pyrite PdN2 (Pa-3), (001) surface, 7.3 Å film
functional: vdW-DF-C09
remark: doubtful: it includes the strain energy of another functional's geometry
surface energy: 0.17 J/m²

hafnium(IV) oxide (HfO2) (Pbcn), (100)-oriented surface, t_film = 9.8 Å
functional: hybrid DFT (HSE06)
surface energy: 1.92 J/m²

InP (P42/mnm), (100) surface, 14.3 Å film
functional: Vashishta (force field)
surface energy: 0.32 J/m²
experimental value: InP (F-43m): surface energy = 0.86 J/m² (single crystal, (110) face, indentation bend fracture)

Ga3PAs2 (C2221), (110) surface, 5.3 Å film
functional: WC
remark: doubtful: it includes the strain energy of another functional's geometry
surface energy: 0.89 J/m²

InAl4N5 (I-4), (100) surface, 10.6 Å film
functional: DFT (PBEsol)
surface energy: 3.44 J/m²

Hf3Ti2C2N3 (Imm2), (010)-oriented surface, t_film = 8.9 Å
functional: PET-OMat-S (machine-learned potential)
surface energy: 1.23 J/m²

Mg3ZnGa4 (Immm), (100)-oriented surface, t_film = 6.0 Å
functional: hybrid DFT (HSE06)
remark: doubtful: it includes the strain energy of another functional's geometry
surface energy: 0.62 J/m²

FeIr3Zn2 (Cmmm), (010) surface, 6.3 Å film
functional: PET-OMat-S (machine-learned potential)
surface energy: 2.08 J/m²

α-sodium monouranate, (100)-oriented surface, t_film = 11.4 Å
functional: hybrid DFT (HSE06)
surface energy: 0.52 J/m²

CsLiCdTe2 (I-4m2), (100)-oriented surface, t_film = 11.5 Å
functional: r²SCAN+SOC
remark: doubtful: it includes the strain energy of another functional's geometry
surface energy: 0.40 J/m²

Ca3Au4Ge2 (C2/m), (110)-oriented surface, t_film = 8.2 Å
functional: r²SCAN+SOC
remark: doubtful: it includes the strain energy of another functional's geometry
surface energy: 1.01 J/m²

Y2ScAg (P4/mmm), (110)-oriented surface, t_film = 7.4 Å
functional: HISS
remark: doubtful: it includes the strain energy of another functional's geometry
surface energy: 1.00 J/m²

ZrCoGe (Pnma), (010) surface, 7.8 Å film
functional: optPBE-vdW
remark: doubtful: it includes the strain energy of another functional's geometry
surface energy: 2.14 J/m²

Sc2Pt4AlSi (Amm2), (010)-oriented surface, t_film = 3.5 Å
functional: DFT (r2SCAN)
surface energy: 1.70 J/m²

Ca2FeN2 (C2/m), (001) surface, 11.2 Å film
functional: SevenNet-0 (machine-learned potential)
remark: not the ground state
surface energy: 0.70 J/m²

ScCoC2 (P4/nmm), (100) surface, 11.6 Å film
functional: HISS
remark: doubtful: it includes the strain energy of another functional's geometry
surface energy: 2.36 J/m²

LaTaGe (P4/nmm), (100)-oriented surface, t_film = 10.1 Å
functional: MACE-MPA-0 (machine-learned potential)
surface energy: 1.33 J/m²

CaTi2Ir2 (I4/mmm), (100)-oriented surface, t_film = 4.2 Å
functional: DFT (PBEsol)
surface energy: 1.68 J/m²

AuInSn2 (R3m), (11-20)-oriented surface, t_film = 8.7 Å
functional: rMS-RPBEl
remark: doubtful: it includes the strain energy of another functional's geometry
surface energy: 0.36 J/m²

BaCaAs2 (P-6m2), (11-20) surface, 11.8 Å film
functional: DFT (PBEsol)
surface energy: 0.79 J/m²

PtCuAl3 (P3m1), (11-20)-oriented surface, t_film = 8.4 Å
functional: PET-OMAD-S (machine-learned potential)
surface energy: 1.29 J/m²

TiVWMn (F-43m), (110)-oriented surface, t_film = 4.2 Å
functional: DFT (PBEsol)
surface energy: 2.76 J/m²

CsRb3Au4 (R-3m), (11-20)-oriented surface, t_film = 11.5 Å
functional: PET-OMat-S (machine-learned potential)
surface energy: 0.14 J/m²

Sr5Se4Te (I4/m), (100)-oriented surface, t_film = 9.9 Å
functional: hybrid DFT (HSE06)
surface energy: 0.49 J/m²